Formula	Symmetry	Method	Calculated width of the largest electronic gap close to EF [eV]	Calculated occupied-unoccupied gap [eV]
Ga2AlP2As	P3m1	LDA	1.330	1.330
SrSe2	I4/mcm	SCAN	0.913	0.913